Crystal, Symmetry, System, Method, Density of states within about 0.4 eV of the Fermi level [states/eV per atom]
ordered AlAs₀.₅Sb₀.₅, R-3m, "Bi atom occupying a Sb lattice site, 1 in 13", PBEsol, 0.348